Computed values

1. TaC (Fm-3m), W interstitial: optB86b-vdW on r2SCAN geometries (remark: not checked against measurements) impurity formation energy of W with μ_W = E_bulk(W) 11.44 eV